{"compound": "added W atom in a-W50Si20N30", "system": "relaxed from the largest voids, mean over sites", "method": "r2SCAN", "remark": "a learned potential made the glass", "net Bader charge on W at the saddle point of the lowest-barrier jump [e]": 0.70, "W Bader volume in the transition state for the lowest-barrier migration hop [Å^3]": 15.0, "magnetic moment of W at the saddle point of the lowest-barrier hop [Bohr magnetons]": 0.0, "shortest interatomic distance to W at the saddle point of the minimum-barrier jump [angstrom]": 2.14}
{"compound": "wurtzite AlN", "space_group": "P63mc", "system": "interstitial N, charge +1, spin 1, about Cs symmetry", "method": "HSE06", "total net spin on aluminum atoms [electrons]": 0.14, "total net spin on nitrogen atoms [electrons]": 1.86}
{"compound": "isolated neutral S–Ir atom pair", "system": "lowest electronic state found, head-on collision, by centre-of-mass energy", "method": "scalar-relativistic Hartree-Fock", "remark": "not checked against measurements; lacks spin-orbit coupling, which matters here", "distance of closest approach r_0 at E = 1 eV [angstrom]": 1.747, "distance of closest approach r_0 at E = 3 eV [angstrom]": 1.666, "distance of closest approach r_0 at E = 10 eV [angstrom]": 1.505, "distance of closest approach r_0 at E = 30 eV [angstrom]": 1.301, "distance of closest approach r_0 at E = 100 eV [angstrom]": 1.052}
{"compound": "hexagonal La2O3", "system": "N in an interstitial position", "method": "r2SCAN with HSE06 band edges", "remark": "a lower state may be missing; the guest may have taken a host atom's site; r2SCAN misplaces the host's 4f levels; the host's gap may be too narrow", "charge-state transition level (-/3-) referenced to the VBM [eV]": 3.15, "charge-state transition level (-/3-) under the CBM [eV]": 2.14}
{"compound": "Ru(Me-amd)2(CO)2 adsorbed on Ru/Si-terminated CsCl-type RuSi(110)", "system": "Me-amd: N,N'-dimethylacetamidinate", "method": "optB88-vdW//rev-vdW-DF2", "remark": "the same calculation in rev-vdW-DF2 missed its lab check", "adsorption energy E_ads (negative = bound) [eV]": -1.11, "E_f [Ru(s)/CH4(g)/NH3(g)/H2O(g)/H2(g) references] [eV]": 11.57}
{"compound": "F-terminated m-ZrO2(-111) (18.0 F nm⁻²)", "system": "reaction Zr(hfac)4* → Zr vacancy + Zr(hfac)4(g) at a top Zr atom (originally bonded to already come out onto the surface, 6.4 Å from its site, and has 6 F), in a rebuilt form of the surface, 1.33 nm² cell", "method": "RPBE//r2SCAN+rVV10", "remark": "not checked against measurements; crowded by its periodic images; the surface has many rebuilt forms, and lower ones may exist; the surface is metastable, as it has a lower form", "energy to desorb the etch product [eV]": -2.92}
{"compound": "hafnon (HfSiO4)", "system": "O vacancy defect, charge 0, atom: Hf with 7 O at 2.10 to 2.25 Å, 2.1 Å from the defect", "method": "r2SCAN", "remark": "the vacancy's electrons may be shared out unevenly", "net Bader charge on Hf in the ground state [e]": 2.64, "Δq_Bader(Hf) relative to the pristine bulk [e]": -0.10}
{"compound": "SiO2 film on the Si(001) substrate in model 2", "system": "Si atom (bonded to 4 Si at 2.33 to 2.48 Å; 2.6 Å from the defect's centre; 3.6 Å into the Si from the interface) at interstitial H (charge -1; 2.5 Å into the Si from the interface) in a stack", "method": "HSE06 ΔSCF", "remark": "atoms' shifts narrowly missed their lab check; one small model of the interface; the frozen core made Si's shifts 12% too large in test molecules", "Si 2p core-level shift relative to the same atom in the defect-free structure [eV]": -0.83}
{"compound": "SiCl(CH3)3 adsorbed on the W (110) facet", "method": "r2SCAN+rVV10//rev-vdW-DF2", "remark": "the same calculation in rev-vdW-DF2 missed its lab check", "adsorption energy E_ads (negative = bound) [eV]": -0.79, "E_form using CH4, SiH4, HCl and H2 gases as references [eV]": -1.14}
{"compound": "the gas-phase dissociation GaH3(OMe2)⁺ → GaH3 + Me2O⁺", "method": "ωB97M-V//ωB97X-D3(BJ)", "remark": "not checked against measurements", "ΔE_diss(0 K) [eV]": 1.44}
{"compound": "zinc-blende InAs", "space_group": "F-43m", "system": "Ca substituting for In", "method": "DD-RSH-CAM", "nearest-neighbour Ca–As distance, charge state 0 [angstrom]": 2.77, "off-center displacement of Ca (charge state 0) [angstrom]": 0.62}
{"compound": "gaseous HfCpF2⁺", "system": "singlet, cation of: (cyclopentadienyl)difluorohafnium", "method": "ωB97X-D3(BJ)", "E_ZPE [eV]": 2.416}
{"compound": "clean RuAl(110) surface", "system": "surface Ru atom (bonded to 6 Al and 4 Ru, and to C of the adsorbate; level with the adsorbate-free surface's top heavy atom) beside intact adsorbed COS, coverage 1.00 per nm²", "method": "r2SCAN ΔSCF on r2SCAN+rVV10 geometries", "remark": "its lab check passed, but had no case like this; its calibration, in a metal, may not carry over; at best metastable, as a reacted form is lower", "Fermi-referenced Ru 3d5/2 XPS binding energy calibrated to a single measured peak [eV]": 278.91}
{"compound": "CaF2", "space_group": "Fm-3m", "system": "B substituting for F", "method": "HSE06", "remark": "the host's gap may be too narrow", "charge-state transition level (0/-) referenced to the VBM [eV]": 7.01, "charge-state transition level (0/-) under the CBM [eV]": 2.44, "charge-state transition level (-/2-) referenced to the VBM [eV]": 8.96, "charge-state transition level (-/2-) under the CBM [eV]": 0.48}
{"compound": "ZnI2 adsorbed on Mo(110)", "method": "rev-vdW-DF2", "remark": "this method missed its lab check on binding energies; a bond is so stretched that an adsorbate may be little more than its pieces; some starts fell apart, so it may be short-lived", "adsorption Gibbs free energy ΔG_ads(T, p) at T = 200 °C and p = 10 Pa, harmonic approximation [eV]": -2.52, "adsorption Gibbs free energy ΔG_ads(T, p) at T = 300 °C and p = 10 Pa, harmonic approximation [eV]": -2.27, "adsorption Gibbs free energy ΔG_ads(T, p) at T = 400 °C and p = 10 Pa, harmonic approximation [eV]": -2.03}
{"compound": "gas-phase dissociative ionization e⁻ + InMe3(PH3) → InMe2(PH3) + CH3⁺ + 2 e⁻", "method": "ωB97M-V//ωB97X-D3(BJ)", "remark": "not checked against measurements", "reaction threshold energy from thermochemistry at 0 K [eV]": 12.54}
{"compound": "isolated neutral F–Ar atom pair", "system": "lowest electronic state found, head-on collision, by centre-of-mass energy", "method": "scalar-relativistic PBE0", "remark": "not checked against measurements", "distance of closest approach r_0 at E = 1 eV [angstrom]": 1.793, "distance of closest approach r_0 at E = 3 eV [angstrom]": 1.562, "distance of closest approach r_0 at E = 10 eV [angstrom]": 1.263, "distance of closest approach r_0 at E = 30 eV [angstrom]": 0.999, "distance of closest approach r_0 at E = 100 eV [angstrom]": 0.764, "distance of closest approach r_0 at E = 300 eV [angstrom]": 0.571}
{"compound": "amorphous Si3N4 (NH2: 4.3 nm⁻², NH: 4.3 nm⁻²)", "system": "surface N atom (bonded to 2 H and Si, and to Zr of the adsorbate; 0.1 Å above the adsorbate-free surface's top heavy atom) beside intact adsorbed ZrCl4, coverage 0.86 per nm²", "method": "r2SCAN+rVV10", "remark": "one small patch, and a learned potential made the glass; the surface is metastable, as it has a lower form", "d_N-H [angstrom]": 1.02, "d_N-Si [angstrom]": 1.77, "N–Zr bond length to the adsorbate [angstrom]": 2.39}
{"compound": "bare Si0.5Ge0.5(100) in the p(2×2) buckled-dimer reconstruction", "system": "reaction BCl3 → BCl2* + Cl*, 1.22 nm² cell", "method": "r2SCAN+rVV10", "remark": "one random arrangement of the alloy", "bond distance of the new B-Ge bond in the final state [angstrom]": 2.05, "bond distance of the new Cl-Si bond in the final state [angstrom]": 2.09}
{"compound": "gas-phase ion-pair process e⁻ + W(PF3)2 → W(PF3)⁺ + PF3⁻ + e⁻", "method": "PBE0-D3(BJ)//ωB97X-D3(BJ)", "remark": "not checked against measurements", "reaction threshold energy from thermochemistry at 0 K [eV]": 8.83}
{"compound": "Ru(0001) (clean)", "system": "band of the antisymmetric Ru-O stretch of O bonded to three Ru (2 modes per cell) at the reacting site after the step MoO2Cl2 → MoOCl2* + O*, 1.0 nm² cell", "method": "PBEsol", "remark": "the product may have lower forms", "mean length of the bonds involved in the stretch [angstrom]": 1.979}
{"compound": "an isolated pair of neutral Te and Bi atoms", "system": "lowest electronic state found, head-on collision, by centre-of-mass energy", "method": "scalar-relativistic MP2", "remark": "not checked against measurements", "distance of closest approach r_0 at E = 300 eV [angstrom]": 1.056}
{"compound": "4H-SiC", "system": "N substituting for C adjacent to a C vacancy defect, in the lowest form on its migration path", "method": "r2SCAN", "remark": "a rival form or path lies close; the pair may not be bound; not checked against measurements", "relaxation volume for q = +2, E_F at the VBM [Å^3]": -3.5, "relaxation volume for q = +2, E_F at the CBM [Å^3]": -2.7}
{"compound": "the reaction Al(CH3CH(CH2)CH3)F* → AlF* + CH3CH(CH2)CH3* on Al/Ir-terminated IrAl(110)", "method": "harmonic transition-state theory on rev-vdW-DF2", "remark": "this method missed its lab check on barriers", "log10 of the forward rate constant in s⁻¹ at 200 °C": 5.9, "log10 of the forward rate constant in s⁻¹ at 300 °C": 7.0, "log10 of the forward rate constant in s⁻¹ at 400 °C": 7.8, "log10 of the backward rate constant in site⁻¹ s⁻¹ at 300 °C and unit coverages": 6.1}
{"compound": "am-In2O3", "system": "In atom (bonded to 6 O; 2.67 Å from the defect) at interstitial H (charge -1; as a hydroxyl; nearest metals In at 2.6 Å, In at 2.7 Å, In at 3.0 Å, In at 3.1 Å and In at 3.2 Å)", "method": "r2SCAN", "remark": "not checked against measurements; a learned potential made the glass; it may ionize in a larger cell; metals trap two of the electrons, and in HSE06 such forms are almost never as stable as charge +1; includes a lasting rearrangement of the glass; without the cell's charged background, about 0.2 eV higher per unit of positive charge; with the core hole its sign may differ", "initial-state In 1s core-level shift (CLS) from the mean In binding energy in the defect-free film [eV]": 0.12, "initial-state In 1s core-level shift (CLS) from the same atom's binding energy in the pristine structure [eV]": 0.29}
{"compound": "gas-phase dissociation SiHMeCl → SiMeCl + H", "method": "PBE0-D3(BJ)//ωB97X-D3(BJ)", "remark": "not checked against measurements", "ΔE_diss(0 K) [eV]": 2.51}
{"compound": "CoScB4", "space_group": "Pbam", "system": "r2SCAN structure, axes c < a < b", "method": "LAK", "ρλ along the a axis at constant λ [×10⁻¹⁶ Ω m²]": 17.7, "b-axis ρ₀λ figure of merit in the constant-mean-free-path approximation [×10⁻¹⁶ Ω m²]": 18.3, "ρλ along the c axis at constant λ [×10⁻¹⁶ Ω m²]": 21.6, "ρ·λ (constant-MFP model, with ρ taken as 3/Tr σ) [×10⁻¹⁶ Ω m²]": 19.1}
{"compound": "pristine Cu2O(111)", "system": "ordered monolayer of the alcohol C10H5F17O (R-OH → RO* + H*, R = 1H,1H,2H,2H-perfluorodecyl, H* on a surface anion), 2.15 molecules per nm², 2 per cell", "method": "BEEF-vdW on rev-vdW-DF2 geometries", "remark": "not checked against measurements; a non-stoichiometric surface may be more stable; protons moved, so the layer isn't quite the equation's product; includes a rearrangement of the surface", "ΔE_rxn per molecule (vs uncoated surface + gas, negative if favourable) [eV]": -1.63}
{"compound": "InP", "space_group": "F-43m", "system": "ordered alloy with S substituting for 1 of 8 P atoms, neutral In8P7S cell of symmetry F-43m, in shear on (111) along [11-2], other stresses relaxed", "method": "r2SCAN", "E_strain at shear strain γ = 21% [meV per atom]": 47.8, "E_strain at shear strain γ = 24.5% [meV per atom]": 61.5, "E_strain at shear strain γ = 28% [meV per atom]": 76.5, "E_strain at shear strain γ = 31.5% [meV per atom]": 92.6, "E_strain at shear strain γ = 35% [meV per atom]": 109.5, "E_strain at shear strain γ = 38.5% [meV per atom]": 126.9}
{"compound": "polar orthorhombic (Pca21) HfO2 with Al on 18.8% of the cation sites and compensating vacancies on 4.69% of the O sites", "system": "stress-free, one quasi-random Hf26Al6O61 cell, lowest unconstrained path found for polarization reversal in 32 formula units", "method": "PBEsol", "remark": "not checked against measurements; the polar phase is strongly distorted", "switching barrier E_b [meV per formula unit]": 7.8}
{"compound": "wurtzite Al0.67Sc0.33N(0001) thin-film capacitor with its top and bottom Al(111) electrodes shorted together", "system": "8 cation planes thick, ordered alloy with zigzag chains of the rarer cation, fcc Al strained to fit the film, abrupt single-domain model, with 1/3 N added for each outermost cation at its top interface, polarized toward the top interface, planes counted from the interface that the polarization points away from", "method": "r2SCAN+rVV10", "remark": "not checked against measurements; an electrode reconstructed", "g(E_F) for cation layer 1 [per eV per cation]": 0.022, "g(E_F) for cation layer 2 [per eV per cation]": 0.0031, "g(E_F) for cation layer 3 [per eV per cation]": 0.00047, "g(E_F) for cation layer 4 [per eV per cation]": 0.00012, "g(E_F) for cation layer 5 [per eV per cation]": 0.00011, "g(E_F) for cation layer 6 [per eV per cation]": 0.00076}
{"compound": "zinc-blende GaAs", "system": "Ga vacancy defect, charge -2, spin 1/2, about C3v symmetry, nucleus: As with 3 Ga at 2.45 to 2.46 Å, with the most spin", "method": "r2SCAN on HSE06 geometries", "remark": "sensitive to the k-mesh", "Voronoi spin population of the atom [electrons]": 0.459}